Crystal, Space group, Case, Method, Remark, Result, expt.
AuCu2Al (1 1 0) surface, Pmmm, 6.6 Å thick layer, vdW-DF2, -, surface energy 0.78 J/m², -
thiogallate-type CdAl2Se4, -, -, LAK, -, formation energy -0.96 eV per atom, -
NaSbTeSe, P2/m, -, r2SCAN, doubtful, hole mass (harmonic mean over directions) 0.579 m_e, -
α-Pb3SO6, -, -, optB88-vdW, doubtful: it includes the strain energy of another functional's geometry, formation energy -1.44 eV per atom, formation enthalpy -1.45 eV/atom (298 K)
MnP-type IrSi (0 0 1) surface, Pnma, 9.4 Å thick layer, PBE, doubtful: it includes the strain energy of another functional's geometry, surface energy 2.19 J/m², -
PdSeS, P2_1/c, "neutral Pd vacancy defect (site 1 of 2), relative to the pure elements, supercell of 24 atoms", r2SCAN, doubtful: it includes the strain energy of another functional's geometry, formation energy 1.81 eV, -
HfTiN, Cmmm, "neutral Ti vacancy, 24-atom cell", PBEsol, -, mean outward shift of the defect site's first shell of neighbours 0.029 Å; largest shift of a host atom 0.130 Å, -
TaVRu2 (1 1 0) surface, P4/mmm, 8.3 Å thick layer, PBEsol, -, work function 4.80 eV, -
TaC, P6_3mc, "neutral C self-interstitial, Ta-rich case, periodic cell with 36 atoms", PBEsol, -, formation energy 1.58 eV, -
face-centered cubic Pd, -, "substitutional Pt impurity, substituted fraction x = 1/27", PBE, -, lattice constant a 3.940 Å; mean distance from the doped site to its 12 nearest neighbours 2.786 Å; change in volume per atom 0.040 %, -
Mg2CdZnO4 (0 1 0) surface, Cm, 6.7 Å thick layer, r2SCAN, -, electron affinity 3.76 eV, -
MgHgZn2O4 (11-20) surface, P3m1, 8.4 Å thick layer, r2SCAN, doubtful: it includes the strain energy of another functional's geometry, surface energy 0.84 J/m², -